Calculated properties

Compound; Symmetry; Functional; Density ρ [g/cc]; ⟨d_NN⟩ [Å]; Unit cell dimension a [Å]; Cell length c [Å]; ⟨d⟩ from the As site to its 20 NNs [Å]
tetragonal Lu2AsO2; I4/mmm, no. 139; DFT (r2SCAN); 8.917; 2.385; 3.691; 12.49; 3.505